Calculated properties

With DFT (LDA), we obtain for FeBe12 (I4/mmm, tetragonal) a mean density of states in a window of roughly ±0.4 eV centred on EF of 0.213 states/eV per atom.